[rev-vdW-DF2] SiCl₄(a) → SiCl₃(a) + Cl(a) on Si-terminated Mo₃Si(110) predosed to a coverage of 16.3 O atoms/nm², A = 1.35 nm² (remark: this method missed its lab check on clean surfaces' barriers; the surface itself rearranges; the layer rearranges into a lower form than its reference; the barrier may be too high, as the path starts above the reactants' lowest state; counts from the reactant's rearranged layer; the top may be too high, as its layer is in a higher form than the reactant's; the search may have missed a lower arrangement of the layer; may include a further rebuilding of the surface; the barrier may be too low, as DFT didn't follow the whole path; a lower path may have been missed): activation energy from the adsorbed reactant = 1.55 eV
[r²SCAN+rVV10//rev-vdW-DF2] the reaction Al(CH3CH(CH2)CH3)Cl2* → AlCl2* + CH3CH(CH2)CH3* on Al-terminated D023-ZrAl3(110) (remark: the same calculation in rev-vdW-DF2 missed its lab check): activation energy from the adsorbed reactant = 0.43 eV, TS energy vs. gas-phase reactant = -1.76 eV
[RPBE//rev-vdW-DF2] CH₃C(CH₃)NH* → CH₃C(CH₂)NH* + H* on Hf/N-terminated HfN(100) (remark: the barrier may be far too high, as the path may not begin at the reactant's lowest pose): activation energy from the adsorbed reactant = 0.87 eV, TS energy vs. gas-phase reactant = 0.01 eV
[RPBE//rev-vdW-DF2] SiH₂Cl₂(ads) → SiHCl₂(ads) + H(ads) on Si-terminated IrSi(011), axes b < a < c, at an F precoverage of 5.1 nm⁻², A = 1.57 nm² (remark: it may split as it lands; the reactant is unbound in this method, so this means little): activation energy from the adsorbed reactant = 0.24 eV
[r²SCAN+rVV10//rev-vdW-DF2] reaction Ir(MeCp)(chd)* → Ir(chd)* + (MeCp)* on Ir(211), chd: 1,3-cyclohexadiene (remark: the same calculation in rev-vdW-DF2 missed its lab check; an adsorbate's ring lies on the surface, and has nearly left its metal): activation energy from the adsorbed reactant = 0.87 eV
[rev-vdW-DF2] the reaction Rh(hfac)(CO)2* → Rh(CF3C(O)CC(CF3)O)(CO)2* + H* on Rh(111) precovered with 23.5 B per nm², 1.57 nm² cell, hfac: hexafluoroacetylacetonate (remark: this method missed its lab check on clean surfaces' barriers; the surface itself rearranges; the layer has a lower arrangement that the search missed; the barrier may be too high, as the path starts above the reactants' lowest state; the layer rearranges into a higher form than its reference, and a lower one may exist; the search may have missed a lower arrangement of the layer; only an estimate, as no saddle converged): activation energy from the adsorbed reactant = 2.02 eV
[RPBE//rev-vdW-DF2] adsorbed CH₂NH₂ → adsorbed CH₂NH + adsorbed H on η2-CuAl(001) with Al/Cu termination, lattice axes labelled so that b < c < a: activation energy from the adsorbed reactant = 1.27 eV
[r²SCAN+rVV10//rev-vdW-DF2] reaction Al(iPr-amd)I* → AlI* + iPr-amd* on Al-terminated NiAl(100), iPr-amd: N,N'-diisopropylacetamidinate (remark: the same calculation in rev-vdW-DF2 missed its lab check; DFT didn't follow the whole path): activation energy from the adsorbed reactant = 1.10 eV